First-principles data

wurtzite GaN (P63mc), Ge on Ga's site next to Li on Ga's site, charge -1, Cs symmetry, local vibrational mode: the 2nd highest of 8, mostly of atoms other than the defect's Li | RPBE at r2SCAN's lattice (remark: may lie within the host's longitudinal optical band) | harmonic wavenumber 737 cm-1
(0001) face of beta-Si3N4 carrying 6.0 NH2 sites and 6.0 NH sites per nm², band of the antisymmetric N-H stretch of weakly hydrogen-bonded NH2 bonded to Si (4 modes per cell) at the reacting site after the step N-H* + MoF6 → N-MoF5* + HF, 1.5 nm² supercell | DFT (PBEsol) (remark: such values missed their lab check in r2SCAN+rVV10; the product may have lower forms) | harmonic wavenumber (intensity-weighted mean) 3514 cm-1
α-cristobalite SiO2(101) with 4.9 single silanols per nm², band of the C-C stretch of CH bonded to two C (mixed with the bend of CH bonded to two C; the 2nd highest in wavenumber of 4 such; one mode per cell) at the reacting site after the step O-H* + SiPh(OMe)3 → O-SiPh(OMe)2* + MeOH, 1.6 nm² cell | DFT (PBEsol) (remark: such values missed their lab check in r2SCAN+rVV10; the product may have lower forms) | harmonic wavenumber 1353 cm-1
4H-silicon carbide, hydrogen–hydrogen defect pair (H(i)–H(i)), 4H polytype, charge 0, C3v symmetry, local vibrational mode: the highest of 3, mainly a stretch of H-H | HSE06 at r2SCAN's lattice | harmonic wavenumber 4123 cm-1